| Compound | Symmetry | Functional | Result |
|---|---|---|---|
| Sr2Ge2Se5 | P21/c | r²SCAN+rVV10 | mean Bader basin volume V_Bader of Sr 19.8 Å^3; mean Bader basin volume V_Bader of Ge 16.2 Å^3; mean Bader basin volume V_Bader of Se 33.3 Å^3 |
| Na3AlTe3 | P21/c | r²SCAN+rVV10 | mean Bader basin volume V_Bader of Na 10.7 Å^3; mean Bader basin volume V_Bader of Al 7.8 Å^3; mean Bader basin volume V_Bader of Te 58.0 Å^3 |